Calculated properties

CuPt-ordered Ga2AsP (space group R3m) / HSE06+D3, of the electrons alone, at long wavelengths / optical birefringence 0.001 / refractive index 3.091
Cu₂SiSe₂S (space group Cmc2₁) / hybrid DFT (HSE06) / calculated band gap 1.95 eV
orthorhombic copper cadmium germanium sulfide / ensemble Monte Carlo (on r2SCAN's valleys corrected by HSE06) / mean electron velocity over the first 50 nm of travel (E = 100 kV/cm) 2.73 10⁷ cm/s / electron v_d (100 kV/cm) 0.91 10⁷ cm/s
SnBaNa₂S₄ (space group I4̄2m) / DFT (r2SCAN) / bulk modulus K 33 GPa
AlEuLaO₄ (space group I4mm) / DFT (r2SCAN) / magnetization M 0.00 μB per atom
CrCoSi (space group Pnma) / r2SCAN+DMFT at 600 K with a fixed double counting, paramagnetic, with an assumed rate for phonons / dc resistivity ρ at T = 600 K (DMFT) 262 μΩ-cm / thermopower at 600 K from DMFT -16.1 uV/K
Cd₂Dy (space group P6/mmm) / phonons alone in r2SCAN, at 300 K / r2SCAN electron mean free path at 300 K, including any spin-orbit correction 4.7 nm / phonon contribution to the electrical resistivity at 300 K 29.03 μΩ-cm
Fe₃Ba₃SbSi₂O₁₄ (space group P321) / r2SCAN+U / density ρ 4.88 g cm⁻³ / decomposition energy ΔE_d (compound minus competing phases) -16 meV atom⁻¹
Ni₅Nb₂ (space group Ibam) / DFT (r2SCAN) / density ρ 9.08 g cm⁻³ / decomposition energy ΔE_d (compound minus competing phases) 71 meV atom⁻¹ / cohesion energy 5.36 eV per atom / DOS at E_F 0.92 per eV per atom
ordered Mg₀.₅Cd₀.₅SiP₂ (space group I4̄), temperature: 600, carriers: electrons, doping: 19 / AMSET, without screening, in r2SCAN with spin-orbit coupling / AMSET-calculated electron mobility μ_e at 600 K 87 cm2/V·s / AMSET-predicted Seebeck coefficient α at 600 K for 10¹⁹ cm⁻³ electron doping -285 uV/K / maximum n-type power factor at 600 K (AMSET) 22.9 μW/(cm K²)
MgMnTe2 (space group P-4m2) / hybrid DFT (HSE06) (remark: without scattering by spins) / 300 K lattice thermal conductivity (LTC) along a from the Peierls–Boltzmann equation using HSE06 11.80 W/m-K / BTE-calculated LTC along the b axis at 300 K using HSE06 11.80 W/m-K / κ_L,c (300 K, BTE, HSE06) 12.80 W/m-K / isotopically pure mean κ_L at 300 K (HSE06, BTE) 12.49 W/m-K / lattice contribution to the thermal conductivity at 300 K, maximum over all directions (Boltzmann transport, HSE06) 12.80 W/m-K
Ca₄SiAs (space group I4mm) / r2SCAN+rVV10 / calculated band gap 0.00 eV
Sc₃SbTe₃ (space group I4₁32) / DFT (r2SCAN) / elastic shear modulus 31 GPa / elastic modulus 75 GPa
Mo₄Nd₂O₁₅ (space group P1̄), (001)-oriented surface / DFT (r2SCAN) (remark: perhaps lowered by a distortion) / surface energy σ 0.50 J m⁻²
InZrPd₂ (space group Fm3̄m), (331)-oriented surface / DFT (r2SCAN) / work function φ 4.27 eV
Tl₇Gd₃ (space group Cmmm) / DFT (r2SCAN) / enthalpy of formation -0.34 eV per atom
rock-salt hafnium monocarbide (space group Fm3̄m) / DFT (r2SCAN) / density ρ 12.66 g cm⁻³ / decomposition energy ΔE_d (compound minus competing phases) -79 meV atom⁻¹ / cohesion energy 8.07 eV per atom / DOS at E_F 0.12 per eV per atom; vs experimental value: density 12.6 g/cm³ (theoretical density), cohesive energy 8.225 eV per atom (NaCl type)
Nb4MoMn (space group P4/mmm) / DFT (r2SCAN) / magnetization M 0.00 μB per atom
AgBSe₂ (space group C2) / r2SCAN+rVV10 / elastic shear modulus 17 GPa / elastic modulus 48 GPa
Mo₂TaO₆ (space group P4₂/mnm) / hybrid DFT (HSE06) / calculated smallest direct gap 1.17 eV
GeSi₂O₆ (space group C2), wavelength: 248, thickness: 2000, diameter: 50, bias: 3, gap: HSE06, bands: semilocal / a photodiode's simulation (drift-diffusion, with HSE06's gap and AMSET on r2SCAN's bands) / quantum efficiency at a wavelength of 248 nm 0.00 % / bandwidth-efficiency product 0.00 GHz
HfLiS₂ (space group R3m) / r2SCAN+rVV10 / volume per atom 17.6 Å^3/atom
In₂ZnTeSe₃ (space group P2/m) / r2SCAN+rVV10 / density ρ 5.60 g cm⁻³ / decomposition energy ΔE_d (compound minus competing phases) 28 meV atom⁻¹ / cohesion energy 3.16 eV per atom
MgTiN2 (space group R-3m) / DFT (r2SCAN) / elastic shear modulus 170 GPa / elastic modulus 405 GPa
KLaTiNbO6 (space group F-43m), (110) surface / DFT (r2SCAN) / surface energy σ 1.25 J m⁻²
PdMgF₆ (space group R3̄) / DFT (r2SCAN) / optical dielectric constant calculated with r2SCAN 2.80
MgPd5P (space group P4/mmm) / DFT (r2SCAN) / density ρ 9.25 g cm⁻³ / decomposition energy ΔE_d (compound minus competing phases) -50 meV atom⁻¹ / cohesion energy 4.26 eV per atom / DOS at E_F 0.26 per eV per atom
Ir₂Rh₇ (space group P3̄m1), (011̄1)-oriented surface / r2SCAN+rVV10 / surface energy σ 3.01 J m⁻²
Ga₅Co₁₀Mn₄Cr (space group R3̄m) / DFT (r2SCAN) (remark: the magnetic order is undecided) / magnetization M 0.00 μB per atom
ReAgF₆ (space group P4₂/mcm) / DFT (r2SCAN) / density ρ 5.86 g cm⁻³ / decomposition energy ΔE_d (compound minus competing phases) -21 meV atom⁻¹ / cohesion energy 4.05 eV per atom
CeTh3O8 (space group R-3m) / DFT (r2SCAN) / r2SCAN-BTE phonon thermal conductivity at 300 K, maximised over all directions 10.45 W/m-K
V₄O₅F₇ (space group P1) / hybrid DFT (HSE06) / HSE06 BTE mean free path Λ_50 at 50% thermal conductivity accumulation at 300 K 7.3 nm / four-phonon scattering fraction for heat-carrying phonons at 300 K (BTE, HSE06) 12.0 % / HSE06 isotope effect P = κ_pure/κ_nat − 1 on the lattice thermal conductivity at 300 K 0.06 %